Calculated properties

Formula & Case & Theory & Remark & Result \\
\hline
La$_2$Si$_2$O$_7$ glass & one Ne atom & r2SCAN on r2SCAN+rVV10 geometries & not checked against measurements; a learned potential made the glass; in some cells the energy may include a settling of the glass, or the top is approximate, as no saddle converged, or the gas only turns or shifts at the saddle & permeation energy barrier ΔE$_{perm}$ (top of the easiest pathway through the glass, with the free gas as zero), median value for 5 cells 1.51 eV \\
Sc$_2$O$_3$ glass & one triplet O2 molecule, at one cell's bottleneck, centred 1.96 Å from the nearest atom of the undisturbed glass, closest contact O to O 2.02 Å & r2SCAN+rVV10 & not checked against measurements; a learned potential made the glass; bonds of the glass change; the search can miss sites where the gas takes an electron or reacts; for the intact gas, which may also react with the glass; the gas is partly an ion, which semilocal DFT favours; some of the gas's spin passes to the glass; a lower path may be missing & overall permeation barrier along the optimal minimum-energy path (MEP) through the glass, referenced to the isolated gas species 4.14 eV; activation energy for diffusion, from the most stable site to the top of the easiest path through the glass 2.82 eV; ZPE-corrected minus uncorrected permeation barrier 0.06 eV \\
GeSe$_2$ glass & one H2O molecule, at one cell's bottleneck, centred 2.38 Å from the nearest atom of the undisturbed glass, closest contact H to Se 2.55 Å & PBE0-D3(BJ) on r2SCAN+rVV10 geometries & not checked against measurements; a learned potential made the glass & overall permeation barrier along the optimal minimum-energy path (MEP) through the glass, referenced to the isolated gas species 0.13 eV; activation energy for diffusion, from the most stable site to the top of the easiest path through the glass 0.69 eV \\
GeS$_2$ glass & one Xe atom, at one cell's bottleneck, in a ring of 12 Ge and 12 S atoms, centred 2.73 Å from the nearest atom of the undisturbed glass, closest contact Xe to S 3.35 Å & PBE0-D3(BJ) on r2SCAN+rVV10 geometries & not checked against measurements; a learned potential made the glass; the top is approximate, as no saddle converged & overall permeation barrier along the optimal minimum-energy path (MEP) through the glass, referenced to the isolated gas species 0.39 eV; activation energy for diffusion, from the most stable site to the top of the easiest path through the glass 0.84 eV \\
Y$_2$Si$_2$O$_7$ glass & one H2O molecule, at one cell's bottleneck, in a ring of 3 Y, 3 Si and 6 O atoms, centred 1.67 Å from the nearest atom of the undisturbed glass, closest contact H to O 1.72 Å & PBE0-D3(BJ) on r2SCAN+rVV10 geometries & not checked against measurements; a learned potential made the glass; for the intact gas, which may also react with the glass; a lower path may be missing & overall permeation barrier along the optimal minimum-energy path (MEP) through the glass, referenced to the isolated gas species 1.14 eV; activation energy for diffusion, from the most stable site to the top of the easiest path through the glass 2.76 eV \\
SnO$_2$ glass & one H2O molecule & r2SCAN on r2SCAN+rVV10 geometries & not checked against measurements; a learned potential made the glass; for the intact gas, which may also react with the glass; may be too low, as a cell with no path isn't counted; in some cells the barrier is only a lower bound for its path & barrier to permeation (highest point of the easiest path through the glass, relative to the free gas, median from one cell) 2.80 eV; barrier to diffusion (highest point of the easiest path through the glass, relative to the lowest site, median from one cell) 3.22 eV \\
Ta$_2$O$_5$ glass & one He atom, at one cell's bottleneck, in a ring of 6 Ta and 6 O atoms, centred 1.73 Å from the nearest atom of the undisturbed glass, closest contact He to O 2.09 Å & r2SCAN on r2SCAN+rVV10 geometries & not checked against measurements; a learned potential made the glass & overall permeation barrier along the optimal minimum-energy path (MEP) through the glass, referenced to the isolated gas species 0.87 eV; activation energy for diffusion, from the most stable site to the top of the easiest path through the glass 0.82 eV \\
ZnSnO$_3$ glass & one Ne atom, at one cell's bottleneck, in a ring of 2 Sn, 4 Zn and 6 O atoms, centred 1.44 Å from the nearest atom of the undisturbed glass, closest contact Ne to O 2.18 Å & PBE0-D3(BJ) on r2SCAN+rVV10 geometries & not checked against measurements; a learned potential made the glass; bonds of the glass change & overall permeation barrier along the optimal minimum-energy path (MEP) through the glass, referenced to the isolated gas species 2.80 eV \\